[PBE] Ru2Al3 in I4/mmm: lattice constant a = 3.101 Å, lattice constant c = 14.36 Å
[PBEsol] cuprite Cu2O, Zn_{Cu}, 1 out of 16: lattice constant a = 4.260 Å, mean distance from the doped site to its 2 nearest neighbours = 1.972 Å, change in volume per atom = 0.858 %
[r2SCAN] Fe6CoPdNi2 in P4mm, Ga_{Fe} (site 6 of 6), doped with 16.7% gallium: lattice constant a = 2.646 Å, lattice constant c = 17.35 Å, mean distance from the doped site to its 14 nearest neighbours = 2.773 Å, change in volume per atom = 1.775 %
[PBEsol] Si2CGe in Pmn21: lattice constant a = 3.383 Å, lattice constant b = 7.171 Å, lattice constant c = 4.875 Å
[r2SCAN] MgZn2O3 in R3, In_{Zn} (site 2 of 2), 1 out of 8: lattice constant a = 5.705 Å, lattice constant c = 15.68 Å, mean distance from the doped site to its 4 nearest neighbours = 2.117 Å, change in volume per atom = 3.623 %
[PBE] TaWMo2P4 in Pmm2, As_{P} (next to 2 Mo and 4 W), (001) biaxial strain ε∥ = -0.8% (ordered-cell indexing), 25% As: lattice constant a = 3.201 Å, lattice constant b = 3.234 Å, lattice constant c = 11.68 Å, mean distance from the doped site to its 6 nearest neighbours = 2.557 Å, change in volume per atom = 2.263 %
[PBE] MoRuAl4 in Cmmm, Pb substituting for Al (next to 9 Al, 2 Mo and 3 Ru), 1 in 24: lattice constant a = 4.585 Å, lattice constant b = 8.585 Å, lattice constant c = 4.590 Å, mean distance from the doped site to its 14 nearest neighbours = 2.967 Å, change in volume per atom = 2.109 %
[LDA] chalcopyrite-type ZnSiP2: lattice constant a = 5.305 Å, lattice constant c = 10.38 Å [measured: a = 5.4, c = 10.441 Å (chalcopyrite, 298 K)]